## Sr2Ca2Sb2S in #139, shear strain of +6.75% between the [001] and [110] directions
DFT-HSE06 results
electron effective mass: 0.28 electron masses

## FeCo2Ni9 in #123, at a pressure of 8 GPa
optPBE-vdW results
magnetic moment: 0.94 μB per atom

## MgSc2Ir in #123, +1% biaxial strain in (110), no Poisson relaxation
OFR2 results
density of states within about 0.2 eV of the Fermi level: 0.585 states/eV per atom
mean Fermi velocity: 3.980 10⁵ m/s
energy relative to the unstrained cell: 1.809 meV/atom
mean in-plane stress, positive in tension: 1.594 GPa

## Fe2Pt3Ni2 in #107
PET-OMat-S (machine-learned potential) results
shear modulus (Hill average): 79.33 GPa
Young's modulus (Hill average): 187.5 GPa
elastic constant C11: 237.4 GPa
elastic constant C12: 1.42 GPa
elastic constant C13: 63.21 GPa
elastic constant C33: 155.0 GPa